At the HSE06-D3(BJ)//r²SCAN+rVV10 level, the reaction O-GaEt2* + H2 → O-GaHEt* + C2H6 (co-reactant's ligand exchange; following O-H* + GaEt3 → O-GaEt2* + C2H6; the grafted Ga is bonded to one O and one OH of the surface) on α-cristobalite SiO2(101) with 4.9 single silanols per nm² (1.63 nm² cell) (remark: not checked against measurements) shows an adsorption energy before reaction (negative if bound) of -0.09 eV, a reaction energy (from the separated reactants to the separated products) of -0.43 eV, a reaction energy (from the separated reactants to the adsorbed products, before desorption) of -0.72 eV and a desorption energy of the gaseous product of 0.28 eV.